{"formula": "YRhIr₂B", "sg": "P4/mmm, no. 123", "xc": "r²SCAN", "plasma frequency [eV]": 3.82, "rms Fermi velocity [×10⁵ m/s]": 3.78, "resistivity times mean free path [×10⁻¹⁶ Ω m²]": 13.3, "lowest plasma frequency [eV]": 3.80, "highest plasma frequency [eV]": 3.86, "resistivity times mean free path along best axis [×10⁻¹⁶ Ω m²]": 12.8}
{"formula": "Sr2Pt4InAs3", "sg": "P-4m2", "xc": "r²SCAN", "plasma frequency [eV]": 4.16, "rms Fermi velocity [×10⁵ m/s]": 4.89, "resistivity times mean free path [×10⁻¹⁶ Ω m²]": 14.8, "lowest plasma frequency [eV]": 3.01, "highest plasma frequency [eV]": 4.63, "resistivity times mean free path along best axis [×10⁻¹⁶ Ω m²]": 12.3}
{"formula": "Pt5Ag2Zn", "sg": "I4/mmm", "xc": "r²SCAN", "plasma frequency [eV]": 4.15, "rms Fermi velocity [×10⁵ m/s]": 3.66, "resistivity times mean free path [×10⁻¹⁶ Ω m²]": 13.5, "lowest plasma frequency [eV]": 3.13, "highest plasma frequency [eV]": 4.58, "resistivity times mean free path along best axis [×10⁻¹⁶ Ω m²]": 10.5}
{"formula": "Eu3VO5(OH)3", "sg": "P21/m", "xc": "r²SCAN", "plasma frequency [eV]": 0.21, "rms Fermi velocity [×10⁵ m/s]": 0.12, "resistivity times mean free path [×10⁻¹⁶ Ω m²]": 153, "lowest plasma frequency [eV]": 0.12, "highest plasma frequency [eV]": 0.26, "resistivity times mean free path along best axis [×10⁻¹⁶ Ω m²]": 108}
{"formula": "Ba₃Pt₂In", "sg": "P2₁/c, no. 14", "xc": "r²SCAN", "plasma frequency [eV]": 1.60, "rms Fermi velocity [×10⁵ m/s]": 2.49, "resistivity times mean free path [×10⁻¹⁶ Ω m²]": 51.5, "lowest plasma frequency [eV]": 1.34, "highest plasma frequency [eV]": 1.74, "resistivity times mean free path along best axis [×10⁻¹⁶ Ω m²]": 45.0}
{"formula": "NiAl₂Si", "sg": "P3̄m1, no. 164", "xc": "r²SCAN", "plasma frequency [eV]": 6.50, "rms Fermi velocity [×10⁵ m/s]": 10.4, "resistivity times mean free path [×10⁻¹⁶ Ω m²]": 12.2, "lowest plasma frequency [eV]": 6.09, "highest plasma frequency [eV]": 7.26, "resistivity times mean free path along best axis [×10⁻¹⁶ Ω m²]": 9.97}
{"formula": "Ba₂Rh₃PtSn₄", "sg": "P4̄m2, no. 115", "xc": "r²SCAN", "plasma frequency [eV]": 3.81, "rms Fermi velocity [×10⁵ m/s]": 4.34, "resistivity times mean free path [×10⁻¹⁶ Ω m²]": 15.7, "lowest plasma frequency [eV]": 1.85, "highest plasma frequency [eV]": 4.48, "resistivity times mean free path along best axis [×10⁻¹⁶ Ω m²]": 11.4}
{"formula": "TiWFe₄", "sg": "F4̄3m, no. 216", "xc": "r²SCAN", "plasma frequency [eV]": 3.67, "rms Fermi velocity [×10⁵ m/s]": 2.41, "resistivity times mean free path [×10⁻¹⁶ Ω m²]": 9.76, "spin polarisation of current [%]": -12}
{"formula": "Ta₃GaSi", "sg": "Cmmm, no. 65", "xc": "r²SCAN", "plasma frequency [eV]": 3.12, "rms Fermi velocity [×10⁵ m/s]": 4.46, "resistivity times mean free path [×10⁻¹⁶ Ω m²]": 24.5, "lowest plasma frequency [eV]": 2.88, "highest plasma frequency [eV]": 3.25, "resistivity times mean free path along best axis [×10⁻¹⁶ Ω m²]": 24.0}
{"formula": "LiNbOsAl", "sg": "F4̄3m, no. 216", "xc": "r²SCAN", "plasma frequency [eV]": 4.88, "rms Fermi velocity [×10⁵ m/s]": 4.47, "resistivity times mean free path [×10⁻¹⁶ Ω m²]": 9.49}
{"formula": "LiNiH3", "sg": "Pm-3m", "xc": "r²SCAN", "plasma frequency [eV]": 6.29, "rms Fermi velocity [×10⁵ m/s]": 8.57, "resistivity times mean free path [×10⁻¹⁶ Ω m²]": 10.8}
{"formula": "FrZn₂F₆", "sg": "P3̄1m, no. 162", "xc": "r²SCAN", "plasma frequency [eV]": 0.38, "rms Fermi velocity [×10⁵ m/s]": 0.46, "resistivity times mean free path [×10⁻¹⁶ Ω m²]": 185, "lowest plasma frequency [eV]": 0.19, "highest plasma frequency [eV]": 0.44, "resistivity times mean free path along best axis [×10⁻¹⁶ Ω m²]": 136}